First-principles data

PET-OMat-S (machine-learned potential) gives In$_{6}$P$_{3}$AsSb$_{2}$ in P3m1 (under uniaxial strain of -1% in the [0001] direction) an energy relative to the unstrained structure of 0.754 meV atom⁻¹ and a uniaxial stress σ (positive in tension) of -0.776 GPa.
mTASK gives Ba$_{2}$CdSb$_{2}$ in Cmc2$_{1}$ a calculated energy band gap of 1.48 eV.